Within rev-vdW-DF2, Ge in place of one Si atom 0.6 Å below the Si-terminated hexagonal MoSi2(10-11) surface is found to have a vertical position of Ge above the clean surface's outermost atoms of -0.38 angstrom, a distance of Ge from the ideal lattice position of 0.20 angstrom, a shortest d(Ge–Si) of 2.60 angstrom, a shortest d(Ge–Mo) of 2.65 angstrom, a Bader effective charge of Ge of -0.10 e and a max. host atom displacement of 0.03 angstrom.